Computed values

When AgAuI2 [C2/m] is calculated with r²SCAN+rVV10, the formation energy per atom is -0.13 eV/atom. We ran r²SCAN on chalcopyrite CuAlSe2 [I-42d] and found that its formation energy per atom is -0.75 eV/atom. We ran r²SCAN+U on Ba2TiReO6 [P4/mmm] and found that its formation energy per atom is -2.92 eV/atom. We ran r²SCAN on BaCa2Zr2O7 [Cmc2_1] and found that its formation energy per atom is -3.49 eV/atom. When Li2MgF4 [P4_122] is calculated with r²SCAN0, the formation energy per atom is -3.52 eV/atom. We ran r²SCAN on Li9Mn2N2Cl7 [Immm] and found that its formation energy per atom is -1.57 eV/atom. We ran r²SCAN+rVV10 on Rb3TbI6 [C2] and found that its formation energy per atom is -1.65 eV/atom. We ran GGA-PBE on Ta6InSn [Pm-3] and found that its formation energy per atom is 0.06 eV/atom.